Crystal; Space group; Method; Shear modulus [GPa]; Young's modulus (Y) [GPa]; Negative ratio of transverse to axial strain; Volumetric mass density [g cm⁻³]; Bulk modulus [GPa]; Universal elastic anisotropy index
Y2PdGeSi; C2/m; r²SCAN; 61.7; 154; 0.25; 6.29; 103; 0.11